Computed values

PET-OMat-S (machine-learned potential) gives Cd$_3$FeO$_4$ [Fmmm] (remark: not the ground state; doubtful: the cell and its end members may not have kept one structure) an energy of mixing ΔE$_{mix}$ (reference states: FeO and CdO, both in space group P42/mmc) of -3.550 meV atom⁻¹.